Calculated properties

Crystal & Space group & System & Theory & Remark & Result \\
\hline
non-crystalline Ga2O3 & - & Ga atom (bonded to 4 O and 1 H; to 5 O without the defect; 1.81 Å from the defect) at an O vacancy holding one H (charge +1; as H on metal; the missing O was bonded to 3 Ga; nearest metals Ga at 1.7 Å, Ga at 1.9 Å, Ga at 2.3 Å, Ga at 3.0 Å and Ga at 3.7 Å) & r²SCAN & such values missed their lab check; a learned potential made the glass & ⁷¹Ga quadrupole coupling constant (C_Q) -15.2 MHz; ηQ 0.85 \\
adsorbate-free Co(0001) & - & surface Co atom (bonded to H and 9 Co, and to Si of the adsorbate; 0.1 Å above the adsorbate-free surface's top heavy atom; one of 6 alike) beside intact adsorbed trisilylamine, coverage 1.19 per nm² & r²SCAN on r²SCAN+rVV10 geometries & at best metastable, as a reacted form is lower & atoms-in-molecules (AIM) charge on Co in the ground state -0.08 e; Co Bader charge (core-hole state, incl. hole charge) -0.14 e; on-site spin magnetic moment μs of Co (ground state, no core hole) 1.46 μB; local spin moment ms(Co) with the core hole present 0.34 μB \\
(Li, Ti) co-doped layered hexagonal AlN with 8.33% Li and 16.7% Ti on the cation sites, layers held flat & - & stress-free, one quasi-random Al36Ti8Li4N48 cell & r²SCAN+rVV10 & - & average volume per cation 19.97 Å³; c/a 1.237 \\
adsorbate-free Ir(111) & - & band of the antisymmetric C-H stretch of CH2 bonded to C and Ir (one mode per cell) at the reacting site after the step ZnEt2 → ZnEt* + Et*, 1.0 nm² cell & rev-vdW-DF2 & not checked against measurements; the product may have lower forms & infrared band strength per cell for out-of-plane polarisation 0.0 km/mol \\
Mo & Im-3m & ordered Hf-for-Mo substitution (1 per 16 Mo sites), neutral Mo15Hf cell of symmetry Pm-3m & r²SCAN & good to about 1 Å³ & solute-induced change in volume ΔV per atom of hafnium, referenced to the pure matrix 4.2 Å³ \\
MoC & P-6m2 & Re solute, rich limits set by the pure elements or spontaneous vacancies, ignoring other compounds & optB86b-vdW on r²SCAN geometries & not checked against measurements & activation energy for interstitial diffusion at equilibrium under Mo-rich conditions, referenced to the most stable site 11.52 eV; activation energy for interstitial diffusion at equilibrium under C-rich conditions, referenced to the most stable site 11.97 eV \\
InGaZnO4 & - & recoiling O atom, layered, Ga/Zn-ordered structure, axes b < a < c, bonded to 2 Ga and 2 Zn, 182-atom cell at 0 K, kicked along [0.54 1 0.46], 52° from pointing at a bonded neighbour, on a line that passes 1.1 Å from the In atom 4.6 Å ahead, one trajectory after a recoil of 14.3 eV & RPBE on r²SCAN geometries & not checked against measurements; may be off, as a trajectory didn't conserve energy well; may depend on the k-points and the cell's size & trajectory's peak potential energy above that of the defect-free crystal 10.72 eV \\
TiSi & Pnma & V solute, rich limits set by the pure elements or spontaneous vacancies, ignoring other compounds & RPBE on r²SCAN geometries & not checked against measurements & activation energy for interstitial diffusion at equilibrium under Ti-rich conditions, referenced to the most stable site 4.04 eV; activation energy for interstitial diffusion at equilibrium under Si-rich conditions, referenced to the most stable site 5.51 eV \\
beta-Si3N4 & P63/m & C on Si's site next to Ti on Si's site, in its lowest form at each charge & r²SCAN & its two charges lie on unlike sites or axes; not checked against measurements & (+/0) level relative to the valence band maximum 0.32 eV; pressure coefficient of ε(+1/0) − EV -40 meV/GPa; ∂(E_CBM − ε(+1/0))/∂P 54 meV/GPa \\
amorphous Ga-Zn-O with Ga:Zn = 1:2 & - & O atom (neighbours Ga at 1.83 Å (which has 4 O), Zn at 1.90 Å (4 O), Zn at 1.96 Å (5 O)), defect-free, quenched sample 3, 1 eV broadening, energy scale calibrated to ZnO's measured peak & r²SCAN with a full core hole & not checked against measurements; a learned potential made the glass & absolute height of the 1st of 3 peaks in the oxygen K-edge absorption spectrum 1.20 Mb; cross section at the 2nd of 3 maxima in the O K-edge NEXAFS 1.13 Mb; O K-edge XANES intensity at the top of peak 3 of 3 (as a cross section) 0.52 Mb \\
gas-phase oxidative addition Ir(MeCp) + H2S → IrH(MeCp)(SH) & - & - & transition-state theory with Eckart tunneling on PW6B95-D3(BJ)//ωB97X-D3(BJ) & the same calculation in ωB97M-V missed its lab check on rates; in ωB97M-V at 300 °C it's limited by collisions, so only an upper bound; needs a change of spin, so may be far slower; overstated, as the saddle lies below the reactants; may be far slower at low pressure; strong spin-orbit coupling is left out & log10 k (k in cm³ molecule⁻¹ s⁻¹, 100 °C, triplet path, high-pressure limit) -9.4; log10 k (k in cm³ molecule⁻¹ s⁻¹, 200 °C, triplet path, high-pressure limit) -9.3; log10 k (k in cm³ molecule⁻¹ s⁻¹, 300 °C, triplet path, high-pressure limit) -9.3; log10 k (k in cm³ molecule⁻¹ s⁻¹, 400 °C, triplet path, high-pressure limit) -9.3 \\
As vacancy close to the GaAs(110)/HfO2 interface & - & 0.9 Å into the GaAs from interface 1, the upper (110) face of GaAs against HfO2, at a site bonded to 3 Ga + 1 Hf & HSE & one site in one model; a metastable level; includes a wider rearrangement of the stack; not converged with the cell's size; this method missed its lab check & vertical transition level relative to the valence band maximum of GaAs, q = +1 → 0 1.41 eV; structural relaxation energy after vertical charging, q = +1 to q = 0 0.59 eV; vertical transition level relative to the valence band maximum of GaAs, q = 0 → +1 0.00 eV; structural relaxation energy after vertical charging, q = 0 to q = +1 0.83 eV; ΔQ = (Σ mi ΔR_i²)^½ between charge states +1 and 0 6.0 amu^½ Å \\